DFT results

1. Pt4GeSi3 (space group Pm), (100) in-plane biaxial strain of -2.4%: SevenNet-l3i5 (machine-learned potential) total energy per atom referenced to zero strain 7.922 meV/atom, mean in-plane stress σ∥ (positive = tensile) -3.128 GPa